Calculated properties

Calculations on AcBe2H8Li [P-3] with r²SCAN yield an electron effective mass of 1.20 m0.
Calculations on ClPoSb [P6_3mc] with r2SCAN+rVV10 shifted to the HSE06 gap yield a n∞ of 3.44, an ε∞ of 11.8, an optical constant n at 589 nm of 4.50, a double refraction at long wavelengths of 0.300, an optical anisotropy Δn (589 nm) of 1.144 and a direct-transition absorption onset at α = 1 × 10⁴ cm⁻¹ of 1.46 eV.
With r²SCAN, we obtain for Tl2TiO3 [Pnma] a calculated direct gap Eg^dir of 2.38 eV and a calculated band gap with SOC of 2.26 eV.
With r²SCAN, we obtain for AcHSn [Cmcm] a product of resistivity and electron mean free path along the least favourable axis of 80.9 ×10⁻¹⁶ Ω m².
With r2SCAN+U, we obtain for NiO6RuYb2 [C2/m] a site-projected magnetic moment of Yb of 0.68 μ_B, a site-projected magnetic moment of Ni of -1.64 μ_B and a site-projected magnetic moment of Ru of 1.36 μ_B.
With r²SCAN, we obtain for CdCeNa2O4 [P2/m] a hole mass mh at 6 degrees from [10−1] of 1.6 m0, a hole effective mass along b of 4.4 m0 and a hole mass mh at 4 degrees from [101] of 5.7 m0.
Calculations on In3Se2Te2 [C2/m] with r2SCAN+rVV10 yield a compression modulus of 46 GPa.
Calculations on F12Rb2SrV3 [C2/m] with r2SCAN+U yield a cell volume per atom of 16.1 Å3/atom.
Calculations on As2Rh5Y [Immm] with r²SCAN yield a mean net atomic charge of Y from Bader analysis of 1.83 e, a mean net atomic charge of Rh from Bader analysis of -0.34 e and a mean net atomic charge of As from Bader analysis of -0.06 e.
Calculations on BaCu2Se6Te2 [P-1] with r2SCAN+rVV10 yield a stiffness matrix element C24 of 1.5 GPa, a stiffness matrix element C25 of 3.2 GPa, a stiffness matrix element C26 of 1.2 GPa, a stiffness matrix element C34 of 6.9 GPa, a stiffness matrix element C35 of -9.6 GPa and a stiffness matrix element C36 of -9.4 GPa.
With r2SCAN+rVV10, we obtain for K2CaGeCl6 [R3] a band center ε_3p − E_VBM of occupied Cl states of -2.18 eV.
Calculations on CeEuP2 [R-3m] with r2SCAN+rVV10 yield a mean net atomic charge of Ce from Bader analysis of 1.71 e, a mean net atomic charge of Eu from Bader analysis of 1.49 e and a mean net atomic charge of P from Bader analysis of -1.60 e.